InGaZnO4 (indium gallium zinc oxide) [P2/m], selenium replacing oxygen, with its cations ordered, on the O site with 1 Ga + 3 In neighbours at a mean 2.15 Å, net spin 0 μB at charge +4 and 1 μB at charge +3
functional: DD-r²SCAN
remark: it has rearranged away from the named sites; one charge is never the lowest (negative U); an unsure charge correction
(4+/3+) CTL above the VBM: 2.19 eV
(4+/3+) CTL below the CBM: 1.90 eV

free-standing 2H-WSe2 monolayer containing Zr_W beside V_Se
functional: r²SCAN+rVV10
remark: such values missed their lab check
(-/2-) CTL above the VBM: 1.43 eV
(-/2-) CTL below the CBM: 0.27 eV
(-1/-2) transition level referenced to vacuum: -3.92 eV

an extra Al atom in hydrogenated amorphous silicon carbide (SiC:H) with 42% H, mean over cells' lowest sites
functional: HSE06 on r²SCAN geometries
remark: not checked against measurements; the glass is a bond-switching model
(+/0) CTL above the VBM: 1.74 eV

Ge (germanium), fluorine-boron pair (F_i–B_Ge), in its lowest form at each charge
functional: DFT (r2SCAN)
remark: the pair may not be bound
(0/2-) CTL above the VBM: 0.43 eV
pressure coefficient of the energy separation from the VBM up to the (0/-2) level: -35 meV/GPa
pressure coefficient of EC − ε(0/-2): 82 meV/GPa

BN (boron nitride) [F-43m], carbon replacing nitrogen
functional: r²SCAN with HSE06 band edges + a polaron self-interaction correction
remark: may be too deep; the host's gap may be too narrow; this method missed its lab check
(0/-) CTL above the VBM: 1.31 eV
(0/-) CTL below the CBM: 4.48 eV

C [Fd-3m], Ce on C's site
functional: r²SCAN with HSE06 band edges
remark: not converged with the cell's size; less sure for a partly filled d or f shell; the host's gap may be too narrow; not checked against measurements
(+/0) CTL above the VBM: 1.57 eV
(+/0) CTL below the CBM: 3.73 eV
(0/-) CTL above the VBM: 4.79 eV
(0/-) CTL below the CBM: 0.51 eV

corundum (aluminium oxide), hydrogen-magnesium pair (H_i–Mg_Al), in its lowest form at each charge
functional: DFT (r2SCAN)
remark: the pair may not be bound; not checked against measurements
(0/2-) CTL above the VBM: 5.16 eV
pressure coefficient of the energy separation from the VBM up to the (0/-2) level: 13 meV/GPa
pressure coefficient of EC − ε(0/-2): 36 meV/GPa

B20 ruthenium monosilicide, nickel interstitial
functional: hybrid DFT (HSE06)
remark: an unsure finite-size correction; a lower state may be missing; spin-orbit coupling matters here, and is left out; less sure for a partly filled d or f shell; a charge may not be stable; this method missed its lab check
(0/-) CTL above the VBM: 0.46 eV
(0/-) CTL below the CBM: 0.29 eV
(-/2-) CTL above the VBM: 0.56 eV
(-/2-) CTL below the CBM: 0.19 eV

Zr on S's site in free-standing monolayer 1T-ZrS2
functional: r²SCAN+rVV10 + SOC
remark: a carrier spreads over the cell; the same atoms are lower as another defect; such values missed their lab check
(+/0) CTL above the VBM: 1.24 eV
(+/0) CTL below the CBM: 0.25 eV
(+1/0) transition level referenced to vacuum: -5.51 eV
(0/-) CTL above the VBM: 1.65 eV
(0/-) CTL below the CBM: -0.16 eV
(0/-1) transition level referenced to vacuum: -5.11 eV

fluorite calcium difluoride, oxygen replacing fluorine
functional: DD-RSH-CAM
remark: the host's gap may be too wide; this method missed its lab check
(+/0) CTL above the VBM: 5.02 eV
(+/0) CTL below the CBM: 8.32 eV
(0/-) CTL above the VBM: 7.48 eV
(0/-) CTL below the CBM: 5.86 eV

monoclinic hafnium dioxide, tellurium replacing oxygen, on the O site with 4 Hf neighbours at a mean 2.20 Å, net spin 0 μB at charge +6 and 1 μB at charge +5
functional: DD-r²SCAN
remark: it has rearranged away from the named sites; one charge is never the lowest (negative U); an unsure charge correction
(6+/5+) CTL above the VBM: 1.55 eV
(6+/5+) CTL below the CBM: 5.03 eV

Sn-for-In substitution in a freestanding monolayer of InSe
functional: r²SCAN+rVV10
remark: such values missed their lab check
(+/0) CTL above the VBM: 1.48 eV
(+/0) CTL below the CBM: 0.59 eV
(+1/0) transition level referenced to vacuum: -4.79 eV
(0/-) CTL above the VBM: 1.95 eV
(0/-) CTL below the CBM: 0.12 eV
(0/-1) transition level referenced to vacuum: -4.32 eV

B-tantalum(V) oxide [C2/c], erbium replacing tantalum
functional: DD-RSH-CAM
remark: 4f levels left out
(0/-) CTL above the VBM: 1.61 eV
(0/-) CTL below the CBM: 4.04 eV
(-/2-) CTL above the VBM: 2.06 eV
(-/2-) CTL below the CBM: 3.60 eV

Cl-for-Bi substitution in a freestanding monolayer of BiOCl
functional: r²SCAN+rVV10
remark: one charge is never the lowest in HSE06 (negative U); such values missed their lab check
(2+/+) CTL above the VBM: 0.29 eV
(2+/+) CTL below the CBM: 2.91 eV
(+2/+1) transition level referenced to vacuum: -7.42 eV
(+/0) CTL above the VBM: 0.09 eV
(+/0) CTL below the CBM: 3.10 eV
(+1/0) transition level referenced to vacuum: -7.62 eV

ZrSiO4 (zirconium orthosilicate) [I41/amd], antimony replacing zirconium
functional: DD-RSH-CAM
remark: this method missed its lab check
(+/-) CTL above the VBM: 4.03 eV
(+/-) CTL below the CBM: 3.94 eV

zircon-type hafnium orthosilicate, titanium replacing hafnium, in its lowest form at each charge
functional: DFT (r2SCAN)
remark: not checked against measurements
(-/2-) CTL above the VBM: 5.57 eV
pressure coefficient of the energy separation from the VBM up to the (-1/-2) level: 42 meV/GPa
pressure coefficient of EC − ε(-1/-2): -17 meV/GPa